First-principles data

As1 Cr1 Ti1 [#189] / r2SCAN / reflectance at 450 nm: 52 % / reflectance at 550 nm: 54 % / reflectance at 633 nm: 55 % / reflectance at 650 nm: 55 %
Au1 Mg1 Y1 Zn1 [#216] / r2SCAN / reflectance at 450 nm: 48 % / reflectance at 550 nm: 39 % / reflectance at 633 nm: 55 % / reflectance at 650 nm: 57 %
Bi1 Pd4 Se1 [#74] / r2SCAN / reflectance at 450 nm: 50 % / reflectance at 550 nm: 52 % / reflectance at 633 nm: 57 % / reflectance at 650 nm: 58 %
Hf2CoAl8 [P4/mmm] / r2SCAN / reflectance at 450 nm: 50 % / reflectance at 550 nm: 49 % / reflectance at 633 nm: 53 % / reflectance at 650 nm: 54 %
Au4 Ca2 Zn3 [#64] / r2SCAN / reflectance at 450 nm: 68 % / reflectance at 550 nm: 72 % / reflectance at 633 nm: 75 % / reflectance at 650 nm: 75 %
CaPt3B [P-6m2] / r2SCAN / reflectance at 450 nm: 62 % / reflectance at 550 nm: 62 % / reflectance at 633 nm: 61 % / reflectance at 650 nm: 60 %
Ru5 Sc4 Sn1 [#123] / r2SCAN / reflectance at 450 nm: 42 % / reflectance at 550 nm: 42 % / reflectance at 633 nm: 34 % / reflectance at 650 nm: 33 %
B1 Ir2 Zn1 [#63] / r2SCAN / reflectance at 450 nm: 46 % / reflectance at 550 nm: 49 % / reflectance at 633 nm: 44 % / reflectance at 650 nm: 44 %
Ag2CuGaSe4 [I-4] / r2SCAN / reflectance at 450 nm: 14 % / reflectance at 550 nm: 4 % / reflectance at 633 nm: 15 % / reflectance at 650 nm: 24 %
MgZrCu2 [P63/mmc] / r2SCAN / reflectance at 450 nm: 48 % / reflectance at 550 nm: 48 % / reflectance at 633 nm: 47 % / reflectance at 650 nm: 47 %
As3 Ba2 F2 Sr4 [#139] / r2SCAN+rVV10 / reflectance at 450 nm: 31 % / reflectance at 550 nm: 25 % / reflectance at 633 nm: 23 % / reflectance at 650 nm: 22 %
Pd7Sb3 [C2/m] / r2SCAN / reflectance at 450 nm: 47 % / reflectance at 550 nm: 52 % / reflectance at 633 nm: 56 % / reflectance at 650 nm: 57 %
Ca3 Ga4 Ir2 [#12] / r2SCAN / reflectance at 450 nm: 49 % / reflectance at 550 nm: 47 % / reflectance at 633 nm: 47 % / reflectance at 650 nm: 48 %
Al1 Hf1 Mo1 [#74] / r2SCAN / reflectance at 450 nm: 57 % / reflectance at 550 nm: 58 % / reflectance at 633 nm: 59 % / reflectance at 650 nm: 59 %
Ca5 La1 Pt6 [#65] / r2SCAN / reflectance at 450 nm: 51 % / reflectance at 550 nm: 65 % / reflectance at 633 nm: 67 % / reflectance at 650 nm: 67 %
Li2 Pd1 [#191] / r2SCAN / reflectance at 450 nm: 61 % / reflectance at 550 nm: 62 % / reflectance at 633 nm: 56 % / reflectance at 650 nm: 56 %